Y2Ru2CP2 (C2/m) | r²SCAN | field gradient Vzz (Y): 3.28 ×10²¹ V/m² | field gradient's asymmetry (Y): 0.61 | field gradient Vzz (Ru): -3.45 ×10²¹ V/m² | field gradient's asymmetry (Ru): 0.38 | quadrupole coupling size (Ru): 38.4 MHz | highest NQR line (Ru): 11.2 MHz
C12H8Cl5NO (P-1) | r2SCAN+rVV10 | field gradient Vzz (O): 15.3 ×10²¹ V/m² | field gradient's asymmetry (O): 0.67 | quadrupole coupling size (O): 9.44 MHz | highest NQR line (O): 2.64 MHz | field gradient Vzz (N): -7.30 ×10²¹ V/m² | field gradient's asymmetry (N): 0.12
Sc2Ga (P6_3/mmc) | r²SCAN | field gradient Vzz (Ga): 2.44 ×10²¹ V/m² | field gradient's asymmetry (Ga): 0.01 | quadrupole coupling size (Ga): 10.1 MHz | highest NQR line (Ga): 5.05 MHz
Hf2Ga5 (P4/mbm) | r²SCAN | field gradient Vzz (Hf): -14.9 ×10²¹ V/m² | field gradient's asymmetry (Hf): 0.10 | quadrupole coupling size (Hf): 1216 MHz | highest NQR line (Hf): 260 MHz
LaZn2Ga2 (I4/mmm) | r²SCAN | field gradient Vzz (La): 6.00 ×10²¹ V/m² | field gradient's asymmetry (La): 0.00 | quadrupole coupling size (La): 29.9 MHz | highest NQR line (La): 6.41 MHz | field gradient Vzz (Zn): -3.53 ×10²¹ V/m² | field gradient's asymmetry (Zn): 0.00
CeNiZn2 (Cmcm) | r²SCAN | field gradient Vzz (Ni): 12.9 ×10²¹ V/m² | field gradient's asymmetry (Ni): 0.10 | quadrupole coupling size (Ni): 50.6 MHz | highest NQR line (Ni): 25.3 MHz | field gradient Vzz (Zn): 1.89 ×10²¹ V/m² | field gradient's asymmetry (Zn): 0.56
CaPtN (P4_2/mmc) | r²SCAN | field gradient Vzz (Ca): -0.57 ×10²¹ V/m² | field gradient's asymmetry (Ca): 0.00 | quadrupole coupling size (Ca): 0.565 MHz | highest NQR line (Ca): 0.121 MHz | field gradient Vzz (N): -1.06 ×10²¹ V/m² | field gradient's asymmetry (N): 0.41
GeV3O9 (Cc) | r2SCAN+U | field gradient Vzz (Ge): 2.41 ×10²¹ V/m² | field gradient's asymmetry (Ge): 0.31 | quadrupole coupling size (Ge): 11.4 MHz | highest NQR line (Ge): 1.89 MHz
Y2Ni3AlSi4 (P-4m2) | r²SCAN | field gradient Vzz (Y): 4.53 ×10²¹ V/m² | field gradient's asymmetry (Y): 0.12 | field gradient Vzz (Al): -1.03 ×10²¹ V/m² | field gradient's asymmetry (Al): 0.00 | quadrupole coupling size (Al): 3.64 MHz | highest NQR line (Al): 1.09 MHz
Cs2RbInAs2 (Ibam) | r2SCAN+rVV10 | field gradient Vzz (Cs): -9.83 ×10²¹ V/m² | field gradient's asymmetry (Cs): 0.68 | quadrupole coupling size (Cs): 0.815 MHz | highest NQR line (Cs): 0.166 MHz | field gradient Vzz (Rb): -8.49 ×10²¹ V/m² | field gradient's asymmetry (Rb): 0.29
Pd2CrSe6 (C2/m) | r2SCAN+rVV10 | field gradient Vzz (Cr): 1.96 ×10²¹ V/m² | field gradient's asymmetry (Cr): 0.14 | quadrupole coupling size (Cr): 7.10 MHz | highest NQR line (Cr): 3.56 MHz
C28H30N4O2S2 (P-1) | r2SCAN+rVV10 | field gradient Vzz (O): -13.3 ×10²¹ V/m² | field gradient's asymmetry (O): 0.56 | quadrupole coupling size (O): 8.24 MHz | highest NQR line (O): 2.35 MHz | field gradient Vzz (S): -21.4 ×10²¹ V/m² | field gradient's asymmetry (S): 0.63
PtSnSb (P2/m) | r²SCAN | field gradient Vzz (Sn): -9.48 ×10²¹ V/m² | field gradient's asymmetry (Sn): 0.07 | field gradient Vzz (Sb): 10.1 ×10²¹ V/m² | field gradient's asymmetry (Sb): 0.39 | quadrupole coupling size (Sb): 133 MHz | highest NQR line (Sb): 38.8 MHz
CaZn2 (Fd-3m) | r²SCAN | field gradient Vzz (Ca): 0.00 ×10²¹ V/m² | field gradient Vzz (Zn): 0.68 ×10²¹ V/m² | field gradient's asymmetry (Zn): 0.00 | quadrupole coupling size (Zn): 2.01 MHz | highest NQR line (Zn): 0.604 MHz
Ti2Ni2Ga (P4/mbm) | r²SCAN | field gradient Vzz (Ti): 3.48 ×10²¹ V/m² | field gradient's asymmetry (Ti): 0.62 | quadrupole coupling size (Ti): 20.8 MHz | highest NQR line (Ti): 4.27 MHz | field gradient Vzz (Ni): 4.57 ×10²¹ V/m² | field gradient's asymmetry (Ni): 0.38
Sr2MgCuZn2 (Ibam) | r²SCAN | field gradient Vzz (Zn): -1.60 ×10²¹ V/m² | field gradient's asymmetry (Zn): 0.84 | quadrupole coupling size (Zn): 4.71 MHz | highest NQR line (Zn): 1.28 MHz
Ru2CrAl (P4/mmm) | r²SCAN | field gradient Vzz (Ru): 0.61 ×10²¹ V/m² | field gradient's asymmetry (Ru): 0.00 | quadrupole coupling size (Ru): 6.76 MHz | highest NQR line (Ru): 2.03 MHz | field gradient Vzz (Cr): -2.36 ×10²¹ V/m² | field gradient's asymmetry (Cr): 0.00
V5W4Al (P4/mmm) | r²SCAN | field gradient Vzz (Al): -1.12 ×10²¹ V/m² | field gradient's asymmetry (Al): 0.00 | quadrupole coupling size (Al): 3.98 MHz | highest NQR line (Al): 1.19 MHz
Hf3Nb3Al2 (Pmmm) | r²SCAN | field gradient Vzz (Al): -0.50 ×10²¹ V/m² | field gradient's asymmetry (Al): 0.12 | quadrupole coupling size (Al): 1.76 MHz | highest NQR line (Al): 0.526 MHz
TaNb5Te12 (C2/m) | r2SCAN+rVV10 | field gradient Vzz (Ta): -19.9 ×10²¹ V/m² | field gradient's asymmetry (Ta): 0.01 | quadrupole coupling size (Ta): 1525 MHz | highest NQR line (Ta): 327 MHz
La2ScPd3Ga4 (P-4m2) | r²SCAN | field gradient Vzz (La): 9.62 ×10²¹ V/m² | field gradient's asymmetry (La): 0.77 | quadrupole coupling size (La): 47.9 MHz | highest NQR line (La): 9.62 MHz | field gradient Vzz (Sc): -0.28 ×10²¹ V/m² | field gradient's asymmetry (Sc): 0.00
LaYMn4Si4 (P4/mmm) | r²SCAN | field gradient Vzz (Mn): 0.29 ×10²¹ V/m² | field gradient's asymmetry (Mn): 0.45 | quadrupole coupling size (Mn): 2.35 MHz | highest NQR line (Mn): 0.678 MHz
Ru5CuAl6 (Immm) | r²SCAN | field gradient Vzz (Cu): -1.77 ×10²¹ V/m² | field gradient's asymmetry (Cu): 0.77 | quadrupole coupling size (Cu): 9.42 MHz | highest NQR line (Cu): 5.16 MHz
Mg5AgAu2In2 (P4/mbm) | r²SCAN | field gradient Vzz (Ag): -3.11 ×10²¹ V/m² | field gradient's asymmetry (Ag): 0.00 | field gradient Vzz (In): 3.58 ×10²¹ V/m² | field gradient's asymmetry (In): 0.77 | quadrupole coupling size (In): 66.9 MHz | highest NQR line (In): 10.6 MHz